Calculations on the reaction F* + HfCl4 → Cl* + HfFCl3 at a full inhibitor layer of aniline (bound by aniline → aniline*; 3.3 per nm²), less one molecule per cell, on amorphous HfO2 with a surface F density of 6.7 nm⁻² (1.19 nm² cell, gas at 10 Pa) with transition-state theory on optB88-vdW//r2SCAN+rVV10 (remark: not checked against measurements; one patch of a glass that a learned potential made; the slab has a lower form; with estimated vibrations) yield a log10 of the site-normalised net rate (s⁻¹) at 150 °C, parallel reactions not considered of 4.2, a log10 of the site-normalised net rate (s⁻¹) at 250 °C, parallel reactions not considered of 4.1 and a log10 of the site-normalised net rate (s⁻¹) at 350 °C, parallel reactions not considered of 4.1.
With transition-state theory on r2SCAN+rVV10, we obtain for the reaction [C2H3O2]* + RuCpEt(CO)2 → [C2H3O2]Ru(C5H5)Et(CO)* + CO (RuCpEt(CO)2 = dicarbonyl(cyclopentadienyl)(ethyl)ruthenium) at a full inhibitor layer of acetic acid (bound by AcOH → C2H3O2* + ½ H2; 5.6 per nm²) on bare TiN(100) (1.78 nm² cell, gas at 10 Pa) (remark: not checked against measurements; from a constrained structure, not a true saddle; the final products' energy is unknown; with estimated vibrations) a log10 of the site-normalised net rate (s⁻¹) at 150 °C, parallel reactions not considered of -57.8, a log10 of the site-normalised net rate (s⁻¹) at 250 °C, parallel reactions not considered of -47.2 and a log10 of the site-normalised net rate (s⁻¹) at 350 °C, parallel reactions not considered of -39.9.